Computed values

B2 Cr2 Ir1 in Immm, #71 by r²SCAN => 450 nm reflectance 56 %, 550 nm reflectance 55 %, 633 nm reflectance 53 %, 650 nm reflectance 52 %
Mg1 Sr3 Zn2 in P4/mmm, #123 by r²SCAN => 450 nm reflectance 58 %, 550 nm reflectance 59 %, 633 nm reflectance 63 %, 650 nm reflectance 64 %
Cu2 Mg1 P2 in P-3m1, #164 by r²SCAN => 450 nm reflectance 17 %, 550 nm reflectance 48 %, 633 nm reflectance 60 %, 650 nm reflectance 64 %
Au4 In3 Sb3 in P3m1, #156 by r²SCAN => 450 nm reflectance 68 %, 550 nm reflectance 69 %, 633 nm reflectance 72 %, 650 nm reflectance 71 %
Ag6 Ga8 Sn1 in R-3, #148 by r²SCAN => 450 nm reflectance 78 %, 550 nm reflectance 80 %, 633 nm reflectance 81 %, 650 nm reflectance 81 %
Au2 Cu8 Pt1 in Immm, #71 by r²SCAN => 450 nm reflectance 56 %, 550 nm reflectance 62 %, 633 nm reflectance 66 %, 650 nm reflectance 67 %
Ba1 Ca5 Mg4 in P4/mmm, #123 by r²SCAN => 450 nm reflectance 57 %, 550 nm reflectance 61 %, 633 nm reflectance 64 %, 650 nm reflectance 64 %
LaWN3 (lanthanum tungsten nitride) in Amm2, #38 by r²SCAN => 450 nm reflectance 36 %, 550 nm reflectance 32 %, 633 nm reflectance 30 %, 650 nm reflectance 30 %
As3 Cu5 Sr1 in Cmcm, #63 by r²SCAN => 450 nm reflectance 43 %, 550 nm reflectance 38 %, 633 nm reflectance 34 %, 650 nm reflectance 34 %
Al1 Bi2 Hf3 Zr3 in P-62m, #189 by r²SCAN => 450 nm reflectance 43 %, 550 nm reflectance 55 %, 633 nm reflectance 55 %, 650 nm reflectance 55 %
As2 La1 Pd2 Y1 in P-3m1, #164 by r²SCAN => 450 nm reflectance 39 %, 550 nm reflectance 49 %, 633 nm reflectance 52 %, 650 nm reflectance 53 %
Mo1 Si4 Ti1 in C2/m, #12 by r²SCAN => 450 nm reflectance 44 %, 550 nm reflectance 47 %, 633 nm reflectance 47 %, 650 nm reflectance 47 %
Ni2 Tl1 Y1 in Pmma, #51 by r²SCAN => 450 nm reflectance 53 %, 550 nm reflectance 54 %, 633 nm reflectance 58 %, 650 nm reflectance 59 %
Ni1 Sr4 in Pm-3m, #221 by r²SCAN => 450 nm reflectance 55 %, 550 nm reflectance 66 %, 633 nm reflectance 64 %, 650 nm reflectance 64 %
NiRh3Al4 in P4/mmm by r²SCAN => 450 nm reflectance 42 %, 550 nm reflectance 45 %, 633 nm reflectance 49 %, 650 nm reflectance 50 %
Ta3Mo4 in R-3m by r²SCAN => 450 nm reflectance 56 %, 550 nm reflectance 57 %, 633 nm reflectance 60 %, 650 nm reflectance 60 %
Ag5 Au2 Zn1 in Pbam, #55 by r²SCAN => 450 nm reflectance 77 %, 550 nm reflectance 80 %, 633 nm reflectance 92 %, 650 nm reflectance 93 %
Mg8Au3Bi2 in Cmmm by r²SCAN => 450 nm reflectance 54 %, 550 nm reflectance 50 %, 633 nm reflectance 55 %, 650 nm reflectance 55 %
Pt2RhS4 in Imma by r²SCAN => 450 nm reflectance 50 %, 550 nm reflectance 50 %, 633 nm reflectance 50 %, 650 nm reflectance 50 %
LaMgNi2Zn2 in P-3m1 by r²SCAN => 450 nm reflectance 54 %, 550 nm reflectance 62 %, 633 nm reflectance 65 %, 650 nm reflectance 65 %
RuRh5B4 in C2/m by r²SCAN => 450 nm reflectance 48 %, 550 nm reflectance 53 %, 633 nm reflectance 60 %, 650 nm reflectance 61 %
Au1 Pd6 Sn1 in P4/mmm, #123 by r²SCAN => 450 nm reflectance 54 %, 550 nm reflectance 59 %, 633 nm reflectance 60 %, 650 nm reflectance 61 %
Ag4 Al1 In2 Sr1 in R-3m, #166 by r²SCAN => 450 nm reflectance 68 %, 550 nm reflectance 65 %, 633 nm reflectance 68 %, 650 nm reflectance 69 %
Al1 Au3 Mg2 in Cmmm, #65 by r²SCAN => 450 nm reflectance 84 %, 550 nm reflectance 84 %, 633 nm reflectance 81 %, 650 nm reflectance 80 %
Cu2 Lu1 Si2 in I4/mmm, #139 by r²SCAN => 450 nm reflectance 47 %, 550 nm reflectance 48 %, 633 nm reflectance 53 %, 650 nm reflectance 53 %
Co3 Ge2 In1 in P6/mmm, #191 by r²SCAN => 450 nm reflectance 44 %, 550 nm reflectance 50 %, 633 nm reflectance 51 %, 650 nm reflectance 52 %
In2 Mg1 Sr4 in R-3m, #166 by r²SCAN => 450 nm reflectance 58 %, 550 nm reflectance 52 %, 633 nm reflectance 47 %, 650 nm reflectance 47 %
Ca1 Ir2 Si1 Zn1 in P4/nmm, #129 by r²SCAN => 450 nm reflectance 50 %, 550 nm reflectance 58 %, 633 nm reflectance 57 %, 650 nm reflectance 57 %
Al2 Au8 Cu3 in C2/m, #12 by r²SCAN => 450 nm reflectance 55 %, 550 nm reflectance 62 %, 633 nm reflectance 67 %, 650 nm reflectance 68 %
Cu2 Ga1 in P-62m, #189 by r²SCAN => 450 nm reflectance 61 %, 550 nm reflectance 54 %, 633 nm reflectance 60 %, 650 nm reflectance 62 %
Ag2 F7 Mg2 in Fd-3m, #227 by r²SCAN => 450 nm reflectance 5 %, 550 nm reflectance 5 %, 633 nm reflectance 3 %, 650 nm reflectance 2 %
Nb2CS2 in R-3m by r2SCAN+rVV10 => 450 nm reflectance 39 %, 550 nm reflectance 35 %, 633 nm reflectance 31 %, 650 nm reflectance 30 %